formula, symmetry, system, method, remark, result
orthorhombic HfSi2, Cmcm, "self-supporting film (orientation (110), thickness 0.83 nm), 14 atomic planes, both surfaces truncated at the Si plane 0.38 Å above the next Si plane, current in the [001] direction at 300 K", PBEsol on rescaled r2SCAN geometries, not checked against measurements, conductance per unit width in the ballistic limit 4.61 G₀/nm; G_ballistic/A 0.434 ×10¹⁵ S/m²; ratio of ballistic conductance per cross-sectional area to that of the bulk 1.03; σ/σ_bulk in the constant relaxation time approximation with τ = τ_bulk 0.631
cubic Mo3Si, Pm-3n, "self-supporting film (orientation (111), thickness 0.74 nm), thickness 11 atomic layers, two Si-terminated surfaces, T = 300 K, I ∥ [1-21]", PBEsol on rescaled r2SCAN geometries, not checked against measurements, conductance per unit width in the ballistic limit (Fermi energy shifted by -0.2 eV) 3.86 G₀/nm; conductance per unit width in the ballistic limit (Fermi energy shifted by -0.1 eV) 3.00 G₀/nm; conductance per unit width in the ballistic limit (Fermi energy shifted by +0.1 eV) 2.05 G₀/nm; conductance per unit width in the ballistic limit (Fermi energy shifted by +0.2 eV) 2.07 G₀/nm